Calculated properties

charge-compensated La/Gd co-doped polar orthorhombic HfO$_{2}$ (Pca2_1) with La on 6.25% and Gd on 6.25% of cation sites and vacancies on 3.12% of O sites, unstressed, one Hf$_{28}$La$_{2}$Gd$_{2}$O$_{62}$ SQS, +P to −P along the lowest unconstrained path located, 32 f.u. switched by HSE06 on r2SCAN+rVV10 geometries (remark: 4f levels left out) → calculated bandgap energy (at the transition state) 5.48 eV
(001)-oriented polar orthorhombic Hf$_{0.5}$Zr$_{0.5}$O$_{2}$ (space group Pca2_1) between short-circuited (110)-oriented tungsten electrodes, 8 cation layers, chemically ordered alloy, body-centered cubic W strained into lattice match with the film, sharp-interface monodomain model, P relative to Fm-3m fluorite, top-interface O excess of 1/2 per terminating cation, polarized from bottom to top by TASK on r2SCAN+rVV10 geometries (remark: not checked against measurements) → E$_{⊥}$ in the film (normal to the film plane, negative if opposing P) -0.6 MV/cm
molecular N$_{2}$ interstitial defect in a-InGaZnO$_{4}$, void-adjacent site, q = 0 geometry: N$_{2}$ molecule, no metal bond on one N, d(N–Zn) = 2.38 Å for the other, E$_{F}$ = E$_{CBM}$, referenced to gas-phase N$_{2}$ by DD-PBE0 (remark: a learned potential made the glass; not checked against measurements; without dispersion; one site in one model) → energy required to form the defect in charge state 0 1.48 eV
1,3-dimethylimidazol-2-ylidene adsorbed on amorphous SiO2 with 4.1 Si-CH3 per nm², 0.69 intact molecules per nm² by r2SCAN+rVV10 (remark: one small patch, and a learned potential made the glass) → shortest C_ads–Si_surf bond distance 2.02 Å, largest change in C-N bond length on adsorption 0.011 Å
reaction WO$_{2}$Cl$_{2}$(g) + SiH$_{4}$(g) → WO$_{2}$(SiH$_{3}$)Cl(g) + HCl(g) by transition-state theory with Eckart tunneling on r2SCAN-D4//ωB97X-D3(BJ) (remark: not checked against measurements) → decadic logarithm of the reaction rate constant in cm³ per molecule per second at 100 °C in the high-pressure limit -35.1, decadic logarithm of the reaction rate constant in cm³ per molecule per second at 200 °C in the high-pressure limit -30.3, decadic logarithm of the reaction rate constant in cm³ per molecule per second at 300 °C in the high-pressure limit -27.2, decadic logarithm of the reaction rate constant in cm³ per molecule per second at 400 °C in the high-pressure limit -24.9
α-GaN, interstitial nitrogen, charge +2, spin 1/2, about C1 symmetry, nucleus: Ga with 4 N at 1.88 to 2.05 Å, 2.7 Å from the atom with the most spin by DD-PBE0 on HSE06 geometries → e²qQ/h for ⁶⁹Ga 69.7 MHz, N↑ − N↓ in the atom's Voronoi cell 0.032 electrons
fcc Ag, substitutional cadmium by r²SCAN (remark: the same calculation in PBEsol missed its lab check) → V$_{rel}$ 2.5 Å^3, biaxial strain coefficient of the formation energy, (111) plane, tensile strain positive -18 meV/%, slope of defect formation energy vs. axial tensile strain, uniaxial stress in the [100] direction -2 meV/%
hexagonal Al$_{3}$Zr$_{4}$ (P6/mmm, no. 191) by r2SCAN with spin–orbit coupling (remark: not checked against measurements) → Fermi surface area (both spin channels included) 17.7 Å⁻², average Fermi velocity 5.45 ×10⁵ m/s, N(E$_{F}$) 0.450 states/(eV atom)
amorphous Si$_{3}$N$_{4}$ with surface densities of 4.3 NH$_{2}$ and 4.3 NH per nm², reaction RuO4 → RuO4* (in which the surface's Si-N bond parts) at a full inhibitor layer of HCOOH (bound by HCOOH + NH2* → CHO2* + NH3; 4.3 per nm²), slab cell with a surface area of 1.16 nm² by rev-vdW-DF2//r2SCAN+rVV10 (remark: not checked against measurements; from a constrained structure, not a true saddle; its edge-sharing tetrahedra may be unusually reactive; one patch of a glass that a learned potential made; other bonds change too; the slab has a lower form) → E$_{TS}$ relative to the separated reactants 3.28 eV, energy barrier with respect to the adsorbed state 3.72 eV, E$_{TS}$(inhibited) − E$_{TS}$(uninhibited), each at its best site 2.95 eV
step-and-terrace 4H-SiC(000$\bar{1}$) surface, H-covered, with a step height of one bilayer, reaction SiH2Cl2(g) + H* → SiH2Cl* + HCl(g) (exchange with a surface group; the two bonds swap partners) at a surface Si atom at a step's edge, lateral cell area of 2.62 nm² by r2SCAN+rVV10 → r(Si-Si), bond formed, in the product geometry 2.39 Å
gaseous MnBr3, name: manganese tribromide by ωB97M-V//ωB97X-D3(BJ) (remark: not checked against measurements) → adiabatic ionization potential with rearrangement of the cation 9.37 eV, EA (vertical) 4.23 eV, EA (adiabatic) 4.84 eV, first VDE of the corresponding monoanion 5.21 eV
body-centered cubic Nb, substitutional palladium by RPBE (remark: the same calculation in PBEsol missed its lab check) → elastic dipole P, with P$_{ij}$ = P δ$_{ij}$ (positive for expansion of the host) -3.7 eV
hexagonal Co (P6$_{3}$/mmc, no. 194), (0001) cleavage with Ag replacing Co atoms at the fracture plane, silver sheet concentration 4.78/nm², equivalent to 1 in every 4 primitive planar cells, neutral supercell, split at an interlayer distance of 1.98 Å by r2SCAN on rescaled PBEsol geometries (remark: not checked against measurements) → relaxed W$_{sep}$ (total for the two surfaces) 3.37 J m-2
gas-phase dissociative ionization e⁻ + GaBr3(NCMe) → GaBr2(NCMe)⁺ + Br + 2 e⁻, NCMe: acetonitrile by B2GP-PLYP-D3(BJ)//ωB97X-D3(BJ) (remark: not checked against measurements) → 0 K thermochemical limit for the reaction 9.97 eV
GeO$_{2}$ on (111)-oriented Ge, Ge atom (bonded to 4 Ge at 2.39 to 2.43 Å; 2.0 Å into the Ge from the interface) in a stack by HSE (remark: one small model of the interface) → ground-state intrinsic atomic orbital (IAO) charge on the germanium atom -0.11 e
bare NiSi(010), in the setting Pnma, whose b is the shortest axis, surface Si atom (bonded to 4 Ni and Si, and to Cl of the adsorbate; level with the adsorbate-free surface's top heavy atom; one of 2 alike) beside intact adsorbed TiCl4, coverage 0.89 per nm² by r2SCAN+rVV10 (remark: the thin slab distorts; the surface is metastable, as it has a lower form; may be in another magnetic state; at best metastable, as a reacted form is lower) → Si-Ni bond length (min) 2.25 Å, distance from Si to its farthest bonded Ni neighbor 2.41 Å, Si–Si bond length 2.47 Å, silicon–chlorine bond distance to the adsorbate 2.19 Å
N(CH3)3 adsorbed on Rh(111) precovered with 11.9 AlF per nm², 1.01 nm² cell by rev-vdW-DF2 (remark: the search may have missed a lower arrangement of the layer) → internal C-N bond length of the adsorbate 1.46 Å
Nb_Al in the Mo(110)/a-Al$_{2}$O$_{3}$/Mo(110) stack, 2.4 Å from the outermost electrode plane at interface 1, site bonded to 4 O, 8.9×10¹³ cm⁻² by GGA-PBEsol (remark: one site in one model; includes another atom's leaving its site; includes a wider rearrangement of the stack; not checked against measurements) → formation energy at the electrode's Fermi level (against bcc Nb and fcc Al) 0.79 eV
amorphous In-Ga-Zn oxide (In:Ga:Zn = 10:1:1), In atom (bonded to 6 O; 2.82 Å from the defect) at interstitial H (charge -1; as H on metal; nearest metals In at 1.8 Å, In at 2.1 Å, In at 2.8 Å, In at 2.8 Å and In at 2.8 Å) by HSE06 on r2SCAN geometries (remark: such values missed their lab check, which had only other elements; a learned potential made the glass; usually not the lowest form at this charge) → ¹¹⁵In NQCC (C_Q) 132 MHz
gaseous AsEt, name: ethylarsenic by ωB97X-D3(BJ) → As–C distance (center to ligand) 1.963 Å
zincblende AlP, germanium replacing phosphorus, net charge -1 e by HSE → isotropic on-site force constant of Ge 13.0 eV/Å²
gas-phase reaction AlMe2(O2CH) → AlHMe2 + CO2 by PBE0-D3(BJ) → magnitude of the imaginary frequency at the transition state 404 cm^-1, TS C-H bond distance (cleaving bond) 1.879 Å, TS Al-O bond distance (cleaving bond) 2.053 Å, d$_{TS}$(Al-H), forming bond 1.658 Å
product complex for the gas-phase abstraction reaction NbF$_{5}$ + CH$_{3}$ → NbF$_{4}$ + CH$_{3}$F, 2S+1 = 2 by r2SCAN-D4//ωB97X-D3(BJ) (remark: not checked against measurements) → enthalpy change from the free reactants at 298 K 56.5 kJ/mol
wurtzite BeO with 50% Mg on the cation sublattice, cell and ions relaxed to zero stress, single Be$_{24}$Mg$_{24}$O$_{48}$ SQS cell by GGA-PBEsol (remark: not checked against measurements) → static dielectric constant perpendicular to c at fixed strain 7.87, ε$_{zz}$ (static, z ∥ c) at constant strain 10.29, ε$_{∞}$ perpendicular to c 3.11, ε$_{∞}$ parallel to c 3.16
diamond cubic Si (Fd$\bar{3}$m, no. 227), complex formed by substitutional aluminum and substitutional platinum, charge 0, spin 1/2, about C1 symmetry, nucleus: Si with 3 Si at 2.34 to 2.36 Å and 1 Al at 2.43 Å, 6.07 Å from the atom with the most spin by r2SCAN on HSE06 geometries (remark: the isotropic part lacks core polarization) → ²⁹Si isotropic hyperfine coupling constant -32.2 MHz, axial spin-dipolar term b of the ²⁹Si A-tensor (A∥ = a$_{iso}$ + 2b) -6.30 MHz
gas-phase reaction BiH2 → BiH + H by PBE0-D3(BJ) → Bi-H internuclear distance to the outgoing ligand in the undissociated reactant 1.788 Å, overall Wiberg-Mayer bond order between the leaving ligand and the rest of the complex 0.99, relaxed force constant of the bond that breaks 197 N/m, atoms-in-molecules (AIM) charge on the leaving ligand in the reactant -0.29 e, unrelaxed electronic dissociation energy 246 kJ/mol
clean copper (111) surface, (cyclopentadienyl)tris(dimethylamido)hafnium adsorbed on a full inhibitor layer of benzenethiol (bound by PhSH → C6H5S* + ½ H2; 5.4 per nm²), slab cell with a surface area of 1.48 nm² by optB88-vdW//r2SCAN+rVV10 (remark: not checked against measurements) → molecular E$_{ads}$, negative for exothermic adsorption -0.90 eV
proton bound to O at the 180° domain wall on (11-20) in R3c LiNbO3, Y wall, q = +1, defect at rhombohedral fractional coordinates (0.875, 0.25, 0.625) of the non-polar parent, wall area per defect 82 Å² by r2SCAN+rVV10 (remark: not checked against measurements; uncorrected for its images' field, which can attract the wall) → domain-wall binding energy of the defect (positive = bound) 0.058 eV, absolute domain-to-domain energy difference of the defect 0.000 eV
gas-phase ion-pair dissociation e⁻ + HCN → CN⁻ + H⁺ + e⁻, parent molecule: hydrogen cyanide by PBE0-D3(BJ)//ωB97X-D3(BJ) (remark: not checked against measurements) → 0 K thermochemical limit for the reaction 15.17 eV
boron incorporated interstitially at the coincidence phase boundary between Si-terminated, (111)-oriented CoSi$_{2}$ and (0001)-oriented titanium, 1 solute per 0.86 nm², 7:12 surface unit cell match, twist angle 10.9°, Ti strain -2.2% and -2.2% by r²SCAN (remark: this method missed its lab check; an idealized interface, with no sites tried inside the Ti; the partner has distorted; the fracture surfaces are metastable; the host has moments that may be an artifact; the interface was relaxed in a higher electronic state; the conductor would break within itself first) → Rice-Wang change in work of separation per solute atom, solute on the Ti fracture surface (negative if embrittling) -0.06 eV, Δ(2γ_int), solute on the Ti fracture surface -0.01 J m-2
clean α-Al$_{2}$O$_{3}$(0001) surface, band of the antisymmetric C-H stretch of CH3 bonded to Si (the higher in wavenumber of 2 such; 3 modes per cell) at the reacting site after the step SiMe3(NMe2) → SiMe3* + NMe2*, A$_{cell}$ = 1.4 nm² by r2SCAN+rVV10 (remark: such values missed their lab check in r2SCAN+rVV10; the product may have lower forms) → intensity-weighted average harmonic wavenumber 3151 cm^-1, anharmonic frequency (Morse estimate) 3024 cm^-1, ν̃_harm with H replaced by ²H 2329 cm^-1
adsorbate-free Ru(0001), Si atom (in SiH; bonded to H, and to 3 Ru of the surface) of reacted SiH2 (split into SiH (on Ru) and H (on Ru)), surface concentration Γ = 0.99 nm⁻² by RPBE ΔSCF on r2SCAN+rVV10 geometries (remark: its lab check passed, but had no case like this; other products may be lower) → Si 2p3/2 binding energy (referenced to the Fermi level, calibrated to one measured line) 98.84 eV